{"compound": "Ti8OsSi15O48", "space_group": "P1", "method": "r²SCANh", "volume [Å³ per atom]": 11.7}
{"compound": "In2CrMo5S6", "space_group": "Pm", "method": "r²SCAN+rVV10", "volume [Å³ per atom]": 19.7}